{"formula": "InGaZnO4 in a low-density amorphous state at 5.53 g/cm³", "case": "O atom (bonded to 1 In, 1 Ga and 1 Zn; 2.90 Å from the defect) at interstitial H (charge -1; as H on metal; nearest metals In at 1.8 Å, In at 2.0 Å, In at 3.3 Å, Zn at 3.4 Å and Ga at 3.4 Å)", "xc": "LAK on r²SCAN geometries", "remark": "such values missed their lab check; a learned potential made the glass; usually not the lowest form at this charge; the sign means little, as η is near 1", "¹⁷O quadrupole coupling C_Q (eQV_zz/h) [MHz]": -2.53}